Calculated properties

δ-lithium aluminate, neutral Al vacancy (VAl), 40-atom supercell by r²SCAN → total spin moment ms of the cell 3 μB, highest spin magnetic moment among all atomic sites 0.589 μB